We ran r2SCAN with HSE06 band edges on interstitial H (H_i) in LiNbO3-type MgTiO3 (space group R3c) and found that its zero phonon line (hole capture at charge 0) is 4.22 eV, its relaxation energy (hole capture at charge 0) is 0.84 eV, its mean phonon energy (hole capture at charge 0) is 83 meV, its lower bound on the Huang Rhys factor (hole capture at charge 0) is 10.2, its classical barrier to nonradiative capture (hole capture at charge 0) is 3.36 eV and its emission peak if radiative (hole capture at charge 0) is 3.37 eV.
We ran HSE06 on interstitial O in LuTaO4 (space group I41/a) and found that its transition level above valence band (+2/0) is 0.87 eV, its transition level below conduction band (+2/0) is 5.13 eV, its transition level above valence band (0/-2) is 2.51 eV and its transition level below conduction band (0/-2) is 3.50 eV.
We ran r2SCAN with HSE06 band edges on Sn substituting for In (Sn_In) in double perovskite Ba2InNbO6 (in the growth that favours it most) and found that its formation energy with Fermi level in mid gap is -0.90 eV.
When double perovskite Ca2MgWO6(010) surface (O-terminated, with O beneath, from the bulk band edges) is calculated with HSE06, the ionization potential is 8.06 eV.